Computed values

Formula; Symmetry; Theory; Remark; ΔEf [eV/atom]
AlZn₃Sc₂; Cm, no. 8; DFT (LDA); doubtful: it includes the strain energy of another functional's geometry; -0.4
ordered Ge₀.₅Si₀.₅MoSb; P-4m2, no. 115; DFT-PBEsol; -; -0.1
GaTlCl₅F; P1, no. 1; PET-MAD-S 1.6 (machine-learned potential); -; -1.2
Pt₈Mn; I4/mmm, no. 139; DFT-r2SCAN; -; -0.2
Sn₃Co₆TiZr₂; Immm, no. 71; DFT-r2SCAN; -; -0.4
InZr₄GeN₂; P-6m2, no. 187; DFT-PBEsol; -; -1.3
SrHfP2; R-3m; DFT-HSE06; -; -1.3
Sn₂Si₅C; Cmm2, no. 35; DFT-PBEsol; -; 0.3
RaLi₂GeSe₄; I-42m, no. 121; PET-MAD-S 1.6 (machine-learned potential); -; -1.3
ordered Sr₀.₅Ca₀.₅AgZnSi₂; C222, no. 21; DFT-r2SCAN; -; -0.3
PdTaTiHf; P4mm, no. 99; MS2; doubtful: it includes the strain energy of another functional's geometry; -0.3
BaAg2SiSeS3; Cm; PET-OMat-S+D3(BJ) (machine-learned potential); -; -0.9
ZnSc₂La; P4mm, no. 99; N12; -; -0.1
Ga2AlN2As; Cm; DFT-r2SCAN; -; -0.6
In₃Hg₂Au₃Te₈; P-4, no. 81; DFT-PBEsol; -; -0.2
BiCd₃I₃; Pm, no. 6; DFT-HSE06; -; -0.5